Computed values

compound & symmetry & method & largest atomic moment [μB] & magnetisation [T] & lead of parallel spins over the best other order [meV per magnetic atom] \\
\hline
HfMnN2 & P6_3mc & DFT-r2SCAN & 3.64 & 0.00 & -314 \\